{"formula": "SiC2N4(100)/TlErS2(0001)", "xc": "r²SCAN+rVV10 with HSE06 band edges", "remark": "4f levels left out", "band offset VBM(film) − VBM(substrate) [eV]": -2.49, "band offset CBM(film) − CBM(substrate) [eV]": 1.26}